Simulation summary

[r²SCAN] LaTiBN in P4/nmm: E_f = -0.92 eV per atom
[GGA-PBEsol] Cu2CdPbTe4 in I-42m: incompressibility = 48 GPa
[r²SCAN] francium potassium bromide FrK3Br4 in Cmmm: softest optical mode frequency at q = 0 (negative if unstable) = 31.05 cm^-1
[HSE] KNaAl2Po3Te in C2: E_f = -0.71 eV per atom
[mBEEF] beryllium zinc sulfide BeZnS2 in I-42d: electron effective mass = 0.42 mₑ
[DD-RSH-CAM] GeS2 in P4_2/nmc: computed minimum direct band gap = 2.947 eV
[MACE-MPA-0 (machine-learned potential)] rubidium beryllium oxide Rb2BeO2 in I4/mmm: softest optical mode frequency at q = 0 (negative if unstable) = 58.35 cm^-1
[mTASK] orthorhombic SrCuO2, at 7.5 GPa: near-Fermi-level density of states (DOS, window half-width ≈ 0.2 eV) = 0.153 states/eV per atom